DFT results

| crystal | system | method | remark | result |
|---|---|---|---|---|
| amorphous HfO2 surface with OH at an areal density of 6.7 nm⁻² | C atom (in C7H12HfNO; bonded to 3 H and N; one of 2 alike) of the adsorbed product of the step O-Hf(C5H5)(NMe2)2* + H2O → O-Hf(C5H5)(NMe2)(OH)* + HNMe2 (earlier: HfCp(NMe2)3 binds at O-H and loses NMe2 as HNMe2), coverage 0.84 per nm² | r2SCAN ΔSCF on r2SCAN+rVV10 geometries | not checked against measurements; one small patch, and a learned potential made the glass; the product may have lower forms | shift in C 1s core-electron binding energy (CEBE) from C coordinated to 3 H and one N in an isolated HfCp(NMe2)3 molecule -0.69 eV; initial-state contribution to the C 1s core-level shift relative to C bonded to 3 H and N in gas-phase HfCp(NMe2)3 -0.07 eV; electronic relaxation component of the C 1s core-electron binding energy (CEBE) shift from C coordinated by 3 H and one N in gas-phase (C5H5)Hf[N(CH3)2]3 -0.62 eV |
| magnesium diffusing along a symmetric Σ3 (112)[1-10] tilt boundary in FCC rhodium | - | r2SCAN | this method missed its lab check | energy change on segregation from the lowest-energy site in bulk Rh (negative if energetically favourable) -0.16 eV |